| compound | case | functional | remark | +2/+1 trap level above the silicon valence band edge [eV] |
|---|---|---|---|---|
| silicon vacancy (V_Si) in the vicinity of the Si(111)-SiO2 interface | depth 1.5 Å in Si (interface 2), site coordinated by 4 Si | r2SCAN meta-GGA | one site in one model; one charge is only metastable; the defect moves or rebonds away from this site; the same calculation in HSE06 missed its lab check | -0.69 |